Computed values

We ran r2SCAN+U on schafarzikite-type MnSb2O4 and found that its modulus of rigidity is 17 GPa and its tensile modulus is 46 GPa.